DFT results

When a surface In atom (bonded to 3 O, and to O of the adsorbate; 1.5 Å below the adsorbate-free surface's top heavy atom) beside reacted H2O (split into OH (on Ga and In) and H (on O)) on bare amorphous InGaZnO4 (coverage 0.86 per nm²) is calculated with r2SCAN ΔSCF on r2SCAN+rVV10 geometries (remark: its lab check passed, but had no case like this; one small patch, and a learned potential made the glass; its calibration, in a metal, may not carry over; other products may be lower), the BE(In 3d5/2) relative to E$_{vac}$ of the surface prior to adsorption (single-line experimental calibration) is 451.18 eV. When HI on the silicon-terminated IrSi(011) surface, Miller index referred to axes b < a < c is calculated with detailed balance with unit sticking on optB88-vdW//rev-vdW-DF2 (remark: the same calculation in rev-vdW-DF2 missed its lab check on binding energies; some starts fell apart, so it may be short-lived), the lg(k$_{des}$/s⁻¹) at T = 200 °C is 10.5, the lg(k$_{des}$/s⁻¹) at T = 300 °C is 11.1 and the lg(k$_{des}$/s⁻¹) at T = 400 °C is 11.6. We ran LAK on antiperovskite CInLa$_{3}$ (r2SCAN-optimized geometry) and found that its ballistic conductance per unit area across the (001) plane is 0.166 ×10¹⁵ S/m², its ballistic conductance per unit area across the (110) plane is 0.162 ×10¹⁵ S/m² and its ballistic conductance per unit area across the (111) plane is 0.164 ×10¹⁵ S/m². When SiI$_{2}$OH* → SiI$_{2}$* + OH* on Si-terminated tetragonal WSi$_{2}$(112) is calculated with optB88-vdW//rev-vdW-DF2 (remark: the same calculation in rev-vdW-DF2 missed its lab check; no saddle, as the path falls straight to the products; the top lies below the separated reactants or products), the E$_{a}$ along the proposed path (from the adsorbed reactant) is -0.02 eV.